{"formula": "NbSi2P4", "sg": "R3m", "xc": "r²SCAN+D4", "remark": "the magnetic order is undecided", "size of the spin polarisation at Fermi level [%]": 43, "lead of parallel spins over the best other order [meV per magnetic atom]": 1.9}